Calculated properties

Q: What does r2SCAN meta-GGA give for Sr3MoO6 (space group R-3)?
A: The bulk modulus B is 102 GPa.

Q: What does r2SCAN meta-GGA give for Sc2IrGe (space group P21/m)?
A: The G-modulus is 42.8 GPa, the tensile modulus is 114 GPa, the Poisson's coefficient ν is 0.33, the density is 8.00 g/cm³, the bulk modulus B is 106 GPa and the elastic anisotropy index Aᵁ is 2.5.

Task: estimate the r²SCAN+rVV10 result for ZrNbTe4 (space group P2/m).
Answer: plasma frequency 3.27 eV, Fermi-surface rms average of vF 4.67 ×10⁵ m/s, resistivity–mean free path product (ρλ) 22.6 ×10⁻¹⁶ Ω m², minimum plasma frequency 1.64 eV, largest intraband plasma frequency 3.95 eV and ρ0λ along the best axis 16.3 ×10⁻¹⁶ Ω m²

Task: estimate the r²SCAN shifted to the HSE06 gap result for Na3Mg(CO3)2Cl (space group Fd-3).
Answer: refractive index n (λ → ∞) 1.53, clamped-ion dielectric permittivity ε(∞) 2.34, n(589 nm) 1.54, νd 63, energy at which direct absorption first reaches 1 per micrometre 7.08 eV and theoretical excess of the optical onset over the energy gap 1.03 eV
In the lab, it shows a refractive index of 1.5144 (northupite, single crystal, at 589 nm, natural crystals, prism method).

Task: estimate the r2SCAN meta-GGA result for Yb2FeS4 (space group Fd-3m).
Answer: Fermi-level DOS including spin-orbit effects 1.45 per eV per atom

Q: What does r2SCAN meta-GGA give for Sc2ZrN2 (space group Immm)?
A: The L* (CIELAB colour) is 72, the a* value is 2, the b* is 16 and the C* is 16.

Q: What does r2SCAN meta-GGA give for NpIn3 (space group Pm-3m)?
A: The indium electric field gradient (Vzz) is 13.5 ×10²¹ V/m², the In quadrupolar asymmetry parameter ηQ is 0.18, the In quadrupolar coupling constant CQ (absolute value) is 251 MHz and the In NQR frequency ν_NQR (highest line) is 41.7 MHz.

Q: What does r2SCAN meta-GGA give for Y3Ag (space group P4/mmm)?
A: The imaginary dielectric function ε2 (interband only) at 0.5 eV is 42, the imaginary dielectric function ε2 (interband only) at 0.75 eV is 28, the imaginary dielectric function ε2 (interband only) at 1 eV is 27, the imaginary dielectric function ε2 (interband only) at 1.25 eV is 22, the imaginary dielectric function ε2 (interband only) at 1.5 eV is 18 and the imaginary dielectric function ε2 (interband only) at 2 eV is 13.

Q: What does r2SCAN meta-GGA give for CaPd6Zn5 (space group Cmmm)?
A: The imaginary dielectric function ε2 (interband only) at 3 eV is 9.8 and the imaginary dielectric function ε2 (interband only) at 5 eV is 5.2.

Q: What does r2SCAN meta-GGA give for RhBiSb (space group P21/c)?
A: The L* (CIELAB colour) is 79, the a* value is -1, the b* is -2 and the C* is 2.

Task: estimate the r²SCAN+rVV10 result for TlTe (space group I4/mcm).
Answer: bulk resistivity times mean free path along the axis where the product is largest 116 ×10⁻¹⁶ Ω m²

Q: What does r²SCAN+U give for Tl2Ni2TeO6 (space group C2/m)?
A: The mh* (20° from a) is 0.58 m₀, the mh* along b is 1.2 m₀ and the mh at 20° to the (001) plane normal is 1.6 m₀.

Task: estimate the r2SCAN meta-GGA result for C16H12K2O6 (space group P21/c).
Answer: r2SCAN band gap before spin-orbit correction 3.93 eV

Q: What does r2SCAN meta-GGA give for NbPdCu4 (space group F-43m)?
A: The bulk modulus B is 190 GPa.

Q: What does r2SCAN meta-GGA give for Ca4PuS5 (space group I4/mmm)?
A: The theoretical Eg is 0.00 eV.

Q: What does r2SCAN meta-GGA give for CuNiS2 (space group I-42d)?
A: The T_vis of a 10 nm film is 67 %, the energy width ΔE of the hyperbolic window is 0.00 eV and the mean interband ε″ (800–2500 nm) is 50.

Q: What does r2SCAN meta-GGA give for La2PmCuS5 (space group Cmc21)?
A: The closest Cu–S contact distance is 2.28 Å, the closest Pm–S contact distance is 2.75 Å and the closest La–S contact distance is 2.94 Å.

Task: estimate the r2SCAN meta-GGA result for Hf3CuZn2 (space group P4/mmm).
Answer: density of states at the Fermi level 0.78 per eV per atom

Task: estimate the r²SCAN+rVV10 result for Bi2MgSe4 (space group R-3m).
Answer: E(VB) − E(VB−1) 0.77 eV

Q: What does r2SCAN meta-GGA give for HfGa7 (space group Fm-3m)?
A: The elastic stiffness C11 is 114 GPa, the elastic stiffness C12 is 65.7 GPa and the elastic stiffness C44 is 10.3 GPa.

Q: What does r2SCAN meta-GGA give for CaLaNi4Ge4 (space group P4/mmm)?
A: The partial DOS of Ca 3d states at EF per eV and Ca atom is 0.40, the partial DOS of La 5d states at EF per eV and La atom is 1.19, the partial DOS of La 4f states at EF per eV and La atom is 0.070, the partial DOS of Ni 3d states at EF per eV and Ni atom is 0.85, the partial DOS of Ge 4s states at EF per eV and Ge atom is 0.040 and the partial DOS of Ge 4p states at EF per eV and Ge atom is 0.42.

Task: estimate the r²SCAN+rVV10 shifted to the HSE06 gap result for Bi2SbS4I (space group C2/m).
Answer: theoretical excess of the optical onset over the energy gap 0.46 eV, energy at which direct absorption first reaches 10 per micrometre 1.69 eV, α at 589 nm (direct transitions only) 21 per μm and limiting efficiency of a 0.5-micrometre-thick solar cell based on the direct absorption spectrum 16.5 %

Task: estimate the r²SCAN+U result for CrSbPoO6 (space group P-31c).
Answer: electron occupation of the 3d subshell per chromium atom 4.0, occupied Cr 3d band centre relative to the VBM -2.02 eV, electron occupation of the 5s subshell per antimony atom 0.7, occupied Sb 5s band centre relative to the VBM -8.49 eV, electron occupation of the 5p subshell per antimony atom 1.0 and occupied Sb 5p band centre relative to the VBM -5.37 eV

Task: estimate the r²SCAN+rVV10 result for Na2PbBr4 (space group Cmmm).
Answer: average volume per atom 30.3 A^3/atom

Task: estimate the r2SCAN meta-GGA result for MnFe3 (space group Fm-3m).
Answer: closest Fe–Fe contact distance 2.53 Å and closest Mn–Fe contact distance 2.53 Å

Q: What does r2SCAN meta-GGA give for Bi2Ti3(PO4)6 (space group R3)?
A: The elastic stiffness C15 is 0.8 GPa.

Q: What does r2SCAN meta-GGA give for Ag2FeSn3Se8 (space group R-3m)?
A: The density of states at the Fermi level is 0.082 per eV per atom.

Task: estimate the r2SCAN meta-GGA result for MnFe4IrSi2 (space group P-4m2).
Answer: bulk resistivity times mean free path along the axis where the product is largest 16.0 ×10⁻¹⁶ Ω m² and transport spin polarization 60 %

Task: estimate the r2SCAN meta-GGA result for Ag2Zn(CO3)2 (space group C2/m).
Answer: electron occupation of the 4d subshell per silver atom 9.9, occupied Ag 4d band centre relative to the VBM -1.64 eV, electron occupation of the 3d subshell per zinc atom 10, occupied Zn 3d band centre relative to the VBM -5.00 eV, electron occupation of the 2p subshell per carbon atom 1.4 and occupied C 2p band centre relative to the VBM -7.00 eV

Task: estimate the HSE06 hybrid DFT result for K2SrPbF8 (space group P2/m).
Answer: theoretical Eg 3.77 eV

Q: What does r2SCAN meta-GGA give for Ca4RhCu (space group C2/c)?
A: The plasma frequency is 2.69 eV, the Fermi-surface rms average of vF is 3.73 ×10⁵ m/s, the resistivity–mean free path product (ρλ) is 27.1 ×10⁻¹⁶ Ω m², the minimum plasma frequency is 2.49 eV, the largest intraband plasma frequency is 3.03 eV and the ρ0λ along the best axis is 22.0 ×10⁻¹⁶ Ω m².

Q: What does r2SCAN meta-GGA give for Hf5Zr2Co2Pd (space group P4/mbm)?
A: The closest Hf–Co contact distance is 2.52 Å, the closest Hf–Pd contact distance is 2.86 Å and the closest Zr–Co contact distance is 2.96 Å.